Compound & Symmetry & Case & Method & Result \\
\hline
lead orthogermanate & Fddd & - & PBEsol & volume 16 Å³ per atom \\
double perovskite ReCaBa2O6 & Fm-3m & - & r²SCAN & mean density of states in a window of roughly ±0.4 eV centred on EF 0.487 states/eV per atom \\
Ga3Al5P2As6 & R3m & neutral H interstitial, 48-atom cell, from the pure elements & PET-OMAD-S (machine-learned potential) & defect formation enthalpy ΔHf 1.2 eV \\
BaZnO2 & Pna21 & (100) surface, 15.8 Å film & LDA & ionisation energy 3.2 eV \\